LC-ωPBE-D3(BJ)/SMD//B3LYP-D4 run on aqueous-phase reaction of OH⁻ with Si(OH)3-SiH2SiH3 (Si cluster model) that breaks the Si-Si bond, 3 additional explicit water molecules, 1 M etchant, associative mechanism (remark: this method missed its lab check) finished: relative Gibbs energy of the post-reaction complex (25 °C, separated reactants as zero) = -101.6 kJ mol⁻¹
HSE06//r²SCAN+rVV10 run on AlN(0001), with three F for every four top Al atoms, after replacing 3.0 N per nm² by 3 F each, 1.00 nm² cell (remark: a rebuilt layer, which a real surface needn't reach; the polar slab has an unscreened field) finished: vacuum level shift relative to the unmodified surface, referenced to the electrostatic potential deep in the slab = 0.49 eV
r²SCAN on r²SCAN+rVV10 geometries run on hydroxylated monoclinic HfO2(-111) slab carrying 2.3 terminal OH groups, 2.3 bridging OH groups and 2.3 H2O molecules per square nanometer of surface, O atom (bonded to Ru, and to Hf of the surface) of intact adsorbed RuO4, at a coverage of 0.76/nm² (remark: a bond of the surface opens; less sure, as electrons probably drifted into a level that the hole pulls down) finished: Bader charge on O in the core-hole state, including the charge of the hole = -0.61 e, ΔN_Bader of the adsorbate (core-hole state minus ground state, overestimates charge transfer) = 0.50
DFT (r2SCAN) run on amorphous In-Ga-Zn-O (In:Ga:Zn = 1:1:2), O atom (of a hydroxyl; neighbours Zn at 1.96 Å (which has 4 O), Zn at 2.00 Å (5 O), In at 2.29 Å (6 O); H at 1.020 Å; 1.02 Å from the defect) at interstitial H (charge +1; as a hydroxyl; nearest metals Zn at 2.4 Å, Zn at 2.4 Å, Zn at 2.5 Å, In at 2.7 Å and Zn at 2.8 Å) (remark: such values missed their lab check; a learned potential made the glass; includes a lasting rearrangement of the glass) finished: nuclear quadrupole coupling constant C_Q of ¹⁷O = -3.41 MHz, asymmetry ηQ of the quadrupole coupling tensor = 0.72
DFT (r2SCAN) run on Cu-for-Ti substitution at the Σ = 5 (210)[001] symmetric tilt GB in rock-salt-structured TiN, solute on the Ti site 0.5 Å away from the interface plane, boundary area of 0.80 nm² per solute atom (remark: not checked against measurements) finished: solute segregation energy, referenced to a substitutional site in bulk TiN (negative values favour segregation) = -0.51 eV
r²SCAN on r²SCAN+rVV10 geometries run on (101)-oriented α-cristobalite SiO2 with a single-silanol surface concentration of 4.9 × 10¹⁴ cm⁻², Si atom (in C3H9O5Si; bonded to 3 O, and to O of the surface) of the adsorbed product of the step O-SiMe(OMe)2* + O3 → O-Si(OMe)2(OOOMe)* (earlier: SiMe(OMe)3 binds at O-H and loses OMe as MeOH), at a coverage of 0.61/nm² (remark: the product may have lower forms) finished: Bader atomic charge q(Si) in the electronic ground state = 3.20 e, Bader charge on Si in the core-hole state, including the charge of the hole = 3.42 e, ΔN_Bader of the adsorbate (core-hole state minus ground state, overestimates charge transfer) = 0.22
PBEsol on rescaled r²SCAN geometries run on Ta in #136, interstitial H (H_i) diffusion (remark: the same calculation in r2SCAN missed its lab check on activation energies) finished: diffusion barrier along [001] without ZPE correction = 0.49 eV, diffusion barrier along [001] with r2SCAN zero-point correction = 0.47 eV
r²SCAN+rVV10 run on Cl/O/W(110) (10.6 Cl nm⁻² adsorbed after ½ ML O in threefold hollows with 2×1 order), surface area of 1.13 nm² per cell (remark: a rebuilt layer, which a real surface needn't reach) finished: pre-modification mean Bader charge of surface W that becomes bonded to 1 added Cl = 0.57 e, Q_Bader (mean, after modification) of surface W bonded to 1 added Cl = 0.78 e, average bond length d_avg of unbroken back bonds to O and W (pre-modification, surface W that bonds to 1 added Cl) = 2.592 Å, avg. length of intact W–O/W–W back bonds, after modification, surface W with 1 added Cl = 2.575 Å
DD-r²SCAN run on InGaZnO4 in P2/m, Li on Zn's site next to interstitial F, with its cations ordered, net spin 4 μB at charge +2 and 3 μB at charge +1 (remark: the same atoms are lower as another defect; such values missed their lab check) finished: vertical photoluminescence energy for electron capture at charge +2 = 1.93 eV, vertical photoionization energy for hole emission from charge state +2 = 2.15 eV
rev-vdW-DF2 run on transition state for S diffusion into the stepped Ir(211) surface, S areal density 1.4 nm⁻², path endpoints: lowest-energy subsurface sites ≤ 2.15 Å and 2.15–4.3 Å deep (remark: the saddle leads to a state with a displaced host atom) finished: height of the sulfur atom over the uppermost atoms of the pristine surface = -3.52 Å, shortest S–Ir distance = 2.16 Å, net charge on sulfur (Bader partitioning) = -0.15 e
ωB97X-D3(BJ) run on first-order saddle point on the gas-phase ligand-exchange pathway from NiCl2 + SiH(CH3)3 to NiHCl + SiCl(CH3)3, S = 1 pathway finished: interatomic distance R(Ni-Cl) of the cleaving bond = 2.21 Å, Mayer bond order for the Ni-Cl bond being cleaved = 0.68, interatomic distance R(Si-H) of the cleaving bond = 1.77 Å, Mayer bond order for the Si-H bond being cleaved = 0.40, r(Ni–H) for the bond being formed = 1.57 Å, forming-bond Ni-H Mayer BO = 0.55
RPBE//r²SCAN+rVV10 run on bare ZrN(100), etch step *Zr + *NH2 + HF(g) → *Zr-F + NH3(g) (HF turning NH2 into NH3; once the site has reacted with 2 HF), 1.36 nm² cell (remark: not checked against measurements; its electronic state is in doubt) finished: reaction energy from the separated reactants to the adsorbed products, before desorption = -1.83 eV
rev-vdW-DF2//r²SCAN+rVV10 run on Si(111), each top Si atom capped by one F, after adsorption of 1.7 F nm⁻², reaction F(g) → F(surface), surface area of 1.15 nm² per cell (remark: r2SCAN+rVV10 missed its lab check on metals; a rebuilt layer, which a real surface needn't reach) finished: mean differential reaction energy over the range from zero to this coverage = -4.39 eV
DFT (r2SCAN) run on amorphous ternary oxide containing indium and gallium in a mole ratio of 2 to 1, In atom (bonded to 6 O; 3.24 Å from the defect) at an O vacancy holding one H (charge +1; as H on metal; the missing O was bonded to 2 In and 1 Ga; nearest metals In at 1.9 Å, Ga at 2.0 Å, In at 2.5 Å, In at 3.4 Å and In at 3.4 Å) (remark: not checked against measurements; a learned potential made the glass; without the cell's charged background, about 0.2 eV higher per unit of positive charge; with the core hole its sign may differ) finished: initial-state contribution to the In 1s binding energy shift from the average over In atoms in the defect-free film = -0.18 eV, change in the atom's initial-state In 1s binding energy on introducing the defect = 0.10 eV
hybrid DFT (HSE06) run on Si2N2O in #36, Ni_Si, charge -2, spin 1, about C1 symmetry, nucleus: O with 1 Si at 1.57 Å and 1 Ni at 1.88 Å, 1.88 Å from the atom with the most spin finished: ¹⁷O Fermi contact term = -15.2 MHz, ¹⁷O anisotropic hfi parameter (A∥ − a)/2 = -2.39 MHz, ¹⁷O quadrupole coupling constant = -2.56 MHz, asymmetry of the EFG tensor = 0.48, N↑ − N↓ in the atom's Voronoi cell = 0.047 electrons, spin-up minus spin-down s occupation in the atom's PAW sphere = 0.003 electrons
hybrid DFT (HSE06) run on Ga-site vacancy with 3 H atoms added, near the interface of Al2O3 on (0001) GaN, interface 1 (Al2O3 on Ga-polar GaN(0001)), 0.8 Å into the GaN (remark: one site in one model; the defect moves or rebonds away from this site; includes a wider rearrangement of the stack; an unsure charge correction; not checked against measurements) finished: E_bind(3 H) referenced to free atoms, positive for binding, q = +4 for both initial and final states = 11.01 eV
r²SCAN+rVV10 run on a single Pt adatom at a close-packed step of V(110) (remark: this method missed its lab check on barriers) finished: terrace migration energy for hopping, upper terrace = 0.527 eV, energy barrier for hops parallel to the step, at its lower edge = 0.484 eV, activation energy for hopping down over the step edge, starting at the upper edge = 1.468 eV, ESB for a descending hop (descent transition state relative to terrace transition state) = 1.151 eV, step-down diffusion barrier via atomic exchange, relative to the upper-edge site = 0.289 eV, Ehrlich–Schwöbel barrier via atomic exchange (saddle-point energy at the step minus that on the terrace) = -0.029 eV
rev-vdW-DF2 run on cyclo[C(CH3)(CHC(CH3)(O))OSi] adsorbed on Rh(100) (remark: this method missed its lab check) finished: formation energy relative to CH4(g), H2O(g), SiH4(g) and H2(g) = 1.13 eV
r²SCAN with HSE06 band edges run on AlGa7As8 in #216, Pt_i, ordered alloy, elemental reference states for all atomic chemical potentials (remark: a lower state may be missing; not checked against measurements) finished: defect formation energy with EF halfway between the VBM and CBM = 1.70 eV, stable charge state q at midgap EF = 0.00 e
binary-encounter-Bethe (BEB) theory on G0W0 levels//ωB97X-D3(BJ) run on gaseous SeBr, name: selenium monobromide (remark: this method missed its lab check) finished: peak value of the total electron ionisation cross-section Q_ion = 8.80 Å²
DFT (r2SCAN) run on 4H-SiC, C_i-Sc_Si, 4H, q = -1, Si site with 4 C at 1.88–1.89 Å and C site with 4 Si at 1.89 Å (remark: such values missed their lab check) finished: initial-state chemical shift of the carbon 1s binding energy for one atom 2.9 Å from the centre of the defect, referenced to the perfect lattice = -1.73 eV, mean initial-state C 1s binding energy shift of 2 atoms at 3.2 Å from the defect centre, relative to the pristine crystal = -0.32 eV, mean initial-state Si 2p binding energy shift of 2 atoms at 3.5 Å from the defect centre, relative to the pristine crystal = -0.60 eV, mean initial-state Si 2p binding energy shift of 2 atoms at 3.6 Å from the defect centre, relative to the pristine crystal = -0.53 eV, initial-state chemical shift of the carbon 1s binding energy for one atom 3.7 Å from the centre of the defect, referenced to the perfect lattice = 0.04 eV, initial-state chemical shift of the silicon 2p binding energy for one atom 3.9 Å from the centre of the defect, referenced to the perfect lattice = -0.66 eV
DFT (PBEsol) run on substitutional Sn on Si sites at the (113) twin boundary in C54 TiSi2, coverage of 1.4 solute atoms per nm², with c the longest axis and a the shortest (remark: not checked against measurements) finished: minimum E_seg with respect to an equivalent bulk TiSi2 site (negative if bound) = -1.04 eV
RPBE run on WC in #187, WC structure, uniaxial tensile stress along [2-1-10] superimposed on a constant 2 GPa hydrostatic tension, stress and strain measured from the hydrostatically prestressed state finished: σ_true at 30% tensile strain = 59.7 GPa
DFT-LDA run on perovskite GdScO3, (110) film at -2% biaxial strain, space group Pnma (remark: not checked against measurements) finished: strain-induced energy change ΔE from the zero-stress state = 13.0 meV per formula unit, mean in-plane stress σ∥ (tension positive) = -1.9 GPa
binary-encounter-Bethe (BEB) theory on G0W0 levels//ωB97X-D3(BJ) run on gaseous GeCl2(OtBu), name: (tert-butoxo)dichlorogermanium (remark: not checked against measurements) finished: Maxwellian electron-impact ionization rate coefficient at Te = 2 eV = 4.2e-16 m³/s, Maxwellian electron-impact ionization rate coefficient at Te = 3 eV = 3.9e-15 m³/s, Maxwellian electron-impact ionization rate coefficient at Te = 5 eV = 2.8e-14 m³/s, Maxwellian electron-impact ionization rate coefficient at Te = 10 eV = 1.6e-13 m³/s
ωB97M-V/SMD//B3LYP-D4 run on the aqueous oxidation of the Ge-Si bond of Ge(OH)3-SiH3 (a cluster model of SiGe) by HO2⁻, 3 further explicit waters, etchant at 1 mol/L, multistep oxidation (remark: this method missed its lab check; the change with temperature is unreliable; ωB97M-V's barriers for Ge and SiGe are far above those from measured etch rates) finished: effective activation Gibbs energy at 80 °C (maximum rise above the lowest preceding minimum, reactants and off-path minima included) = 78.8 kJ mol⁻¹
r²SCAN+rVV10 with HSE06 band edges run on ZnMgSe2 in #115, Pb_Mg, ordered alloy, elemental reference states for all atomic chemical potentials (remark: not checked against measurements) finished: defect formation energy with EF halfway between the VBM and CBM = 2.82 eV, stable charge state q at midgap EF = 0.00 e
hybrid DFT (HSE06) run on vacant O site with NH introduced, near the interface of amorphous HfO2 on amorphous SiO2, 1.2 Å deep in a-HfO2, measured from interface 1 (remark: one site in one model; the passivant doesn't stay bonded at the defect; the defect moves or rebonds away from this site; this method missed its lab check) finished: 17O isotropic hyperfine interaction at the main spin-bearing atom, charge state +4 = -37.2 MHz
DD-RSH-CAM run on hexagonal GeO2, Sr_Ge (remark: this charge state isn't settled) finished: nearest-neighbour Sr–O distance, charge state -1 = 2.27 Å, Sr off-site displacement, q = -1 = 1.20 Å, nearest-neighbour Sr–O distance, charge state -2 = 2.28 Å, Sr off-site displacement, q = -2 = 0.26 Å
ωB97M-V/SMD//B3LYP-D4 run on rupture of the Si–N linkage of SiH(OH)2-NHSiH3, a molecular model of silicon nitride, by F⁻ together with NH4⁺ in aqueous medium, associative mechanism, 3 additional explicit waters, preformed etchant complex at 1 mol/L (remark: this method missed its lab check) finished: electronic energy of the post-reaction complex with respect to the separated reactants = -68.4 kJ mol⁻¹
hybrid DFT (HSE06) run on rutile TiO2 in #136, Tc_Ti, charge -1, spin 1, about D2h symmetry, nucleus: O with 2 Ti at 1.87 to 1.94 Å and 1 Tc at 2.05 Å, 2.05 Å from the atom with the most spin, mean of 4 alike finished: smallest-magnitude principal value of the ¹⁷O hyperfine tensor = 1.23 MHz, principal component of A(¹⁷O) with the second-largest magnitude = 3.06 MHz, principal component of A(¹⁷O) with the largest absolute value = -5.55 MHz, core-polarization contribution to the ¹⁷O isotropic hyperfine coupling constant = 1.74 MHz
ωB97M-V/SMD//B3LYP-D4 run on first transition state (TS1) for breaking the Si-N bond of the Si3N4 model cluster Si(OH)3-NHSiH3 with HF2⁻(aq), no further explicit waters, etchant at 1 mol/L, associative path; at this point: Si-F forms finished: Wiberg index of the scissile Si–N bond to the leaving group = 0.75, IAO charge on the central Si atom = 1.86 e, IAO atomic charge on the departing N atom = -1.20 e, Si-F Wiberg bond order (forming bond) = 0.25